Calculated properties

Calculations on NdTe in Fm-3m with the RPA on formation and cohesion (on r2SCAN's orbitals) yield an ACFDT-RPA formation energy of -1.46 eV atom⁻¹. When NdTe (Fm-3m) is measured, the formation enthalpy is -72 kcal/mol, or -1.56 eV/atom (298 K).